Computed values

## scandium orthoaluminate (space group #194)
PBEsol results
formation enthalpy: -3.38 eV atom⁻¹

## Na2CuBiF6 (space group P4/mmm)
PBEsol results
formation enthalpy: -2.02 eV atom⁻¹

## carborundum (space group #8)
PBEsol results
remark: doubtful: it includes the strain energy of another functional's geometry
formation enthalpy: 0.35 eV atom⁻¹
experiment: SiC (phase not stated): formation enthalpy -65.3 kJ/mol (298 K, marked uncertain)

## Cd₃B₂Si₃C₂ (space group #187)
LDA results
remark: doubtful: it includes the strain energy of another functional's geometry
formation enthalpy: 0.76 eV atom⁻¹

## AlNbO4 (space group P-4m2)
PBE results
formation enthalpy: -2.65 eV atom⁻¹

## RuIrCo (space group #44)
PBE results
formation enthalpy: 0.02 eV atom⁻¹

## Cr₄HfVC₄ (space group #12)
PET-OMat-S (machine-learned potential) results
formation enthalpy: -0.24 eV atom⁻¹

## In₄PAsSb₂ (space group #160)
PBE+D3(BJ) results
remark: doubtful: it includes the strain energy of another functional's geometry
formation enthalpy: -0.05 eV atom⁻¹